When interstitial C diffusion in orthorhombic Mo1 N1 in #62 (at the rate-limiting saddle point for three-dimensional migration, C adjacent to 2 N and 3 Mo, while at equilibrium C replaces one N and pushes it off its site) is calculated with r2SCAN (remark: rough, from a coarse k-mesh), the relaxation volume is 11.8 Å³. When an O atom (bonded to 1 In, 2 Ga and 1 Zn; 3.41 Å from the defect) at an O vacancy (charge 0; the missing O was bonded to 1 In and 2 Ga; nearest metals Ga at 1.6 Å, In at 1.9 Å, Ga at 2.4 Å, Zn at 2.8 Å and In at 3.6 Å) in amorphous In-Ga-Zn oxide (In:Ga:Zn = 1:2:1) is calculated with r2SCAN (remark: such values missed their lab check; a learned potential made the glass), the quadrupole coupling C_Q of ¹⁷O is -2.76 MHz and the field-gradient asymmetry η is 0.30. We ran PBE0-D3(BJ)/SMD//B3LYP-D4 with 12 explicit outer waters on the aqueous equilibrium [Ta(C4H3O6)(OH)3]⁻ + H2O ⇌ [Ta(C4H3O6)(OH)4]²⁻ + H⁺ (ligand, in any protonation state: L-tartrate) (remark: the same calculation in ωB97M-V/SMD missed its lab check; the method's mean absolute error on like measurements is 2.2 log units) and found that its pKa at 25 °C is 8.1. When the reaction CH3OH* → CH3* + OH* on Ir(211) precovered with 1.6 hfac per nm² (1.82 nm² cell, hfac: hexafluoroacetylacetonate) is calculated with harmonic transition-state theory on RPBE//rev-vdW-DF2, the log10 of the forward rate constant in s⁻¹ (200 °C) is -3.8, the log10 of the forward rate constant in s⁻¹ (300 °C) is -0.7, the log10 of the forward rate constant in s⁻¹ (400 °C) is 1.5 and the log10 of the backward rate constant in s⁻¹ (300 °C, per site at unit coverages) is -6.1.